According to r²SCAN, a neutral Ar(i) center in tetragonal Sr2Rh4AgSn3 [P-4m2, No. 115] (30-atom simulation cell) has a largest shift of a host atom of 0.737 Å.